Calculated properties

A Ni_Hf center in hafnon (HfO4Si) (net spin 2 μB at charge -2 and 1 μB at charge -3) was studied in r2SCAN (remark: this method missed its lab check), where its (2-/3-) thermodynamic transition level above the valence band edge equals 5.81 eV and its (2-/3-) thermodynamic transition level below the conduction band edge equals 0.18 eV.
Cl on C's site next to Mg on Si's site in 4H-SiC (P63mc) (in its lowest form at each charge) was studied in HSE06 (remark: its two charges lie on unlike sites or axes; not checked against measurements), where its (+/0) thermodynamic transition level above the valence band edge equals 2.40 eV, its d(E_T − E_V)/dp, +1/0 level equals 9 meV/GPa and its ∂(E_CBM − ε(+1/0))/∂P equals -6 meV/GPa.
The Ca_Al–Be_Al pair in AlN (in its lowest form at each charge) was studied in DD-r2SCAN (remark: the pair may not be bound; its two charges lie on unlike sites or axes; not checked against measurements), where its (-/2-) thermodynamic transition level above the valence band edge equals 2.64 eV, its d(E_T − E_V)/dp, -1/-2 level equals 9 meV/GPa and its ∂(E_CBM − ε(-1/-2))/∂P equals 35 meV/GPa.
Within HSE06, an As_i center in TeZn (remark: a lower state may be missing; spin-orbit coupling matters here, and is left out; this method missed its lab check) is found to have a (+/-) thermodynamic transition level above the valence band edge of 1.10 eV and a (+/-) thermodynamic transition level below the conduction band edge of 1.22 eV.